Simulation summary

Within hybrid DFT (HSE06), the (100) surface of Ga2BN2P (Imm2) (9.6 Å film) is found to have a surface formation energy of 1.17 J m⁻². The (100) surface of Hf2Ta3Si4 (P21/c) (12.8 Å film) was studied in DFT (r2SCAN), where its average nearest-neighbor distance equals 2.548 Å, its slab thickness between the outermost nuclei equals 11.84 Å and its shortest interatomic contact equals 2.379 Å. The (10-10) surface of Hf3PtCu2Zn3 (P-62m) (17.7 Å film) was studied in GAM (remark: doubtful: it includes the strain energy of another functional's geometry), where its surface formation energy equals 2.24 J m⁻². Within GW (G0W0 from r2SCAN), a sheet of PbZnTe2 (P3m1) (2 layers) is found to have a theoretical band-gap energy of 1.86 eV. Within DFT (LDA), SrCaPd2O6 (Amm2) is found to have a mean atomic volume of 11.2 Å3/atom. The (100) surface plane of Bi2Se2Te (Immm) (8.5 Å film) was studied in DFT (PBEsol), where its ionization energy equals 5.24 eV. An atomically thin sheet of InGaS3 (Cmc21) (2 layers) was studied in MACE-MPA-0+D3(BJ) (machine-learned potential), where its energy of cleavage equals 0.35 J m⁻². Within DFT (PBEsol), Fe4Co (Fmmm) is found to have a near-Fermi-level density of states (DOS, window half-width ≈ 0.2 eV) of 0.985 states/eV per atom, a spin polarization near the Fermi level of 10.52 % and a largest local spin magnetic moment μ_spin of 2.424 Bohr magnetons. SrScCuSeTe2 (Cmcm) was studied in r2SCAN+D3(BJ)-ATM+SOC, where its ΔH_f equals -1.44 eV/atom. Within hybrid DFT (HSE06), Sn substituting for Ga (SnGa) (site 1 of 2) in BaGa2O4 (Cc) (1 in 8) is found to have a theoretical widest DOS gap near the Fermi level E_F of 2.190 eV, a theoretical electronic gap between occupied and empty levels of 1.234 eV, a net μ_spin per cell of 1 Bohr magnetons and a largest local spin magnetic moment μ_spin of 0.161 Bohr magnetons. A (110) film of MnAl4 (about 9 Å thick ({210} on the underlying cubic axes), with In for the outermost Al) was studied in optPBE-vdW, where its magnetic moment per atom equals 0.27 Bohr magnetons per atom. ordered MoS1.5Te0.5 (Pmc21) was studied in TASK, where its hole eff. mass (directional harmonic avg.) equals 0.938 mₑ.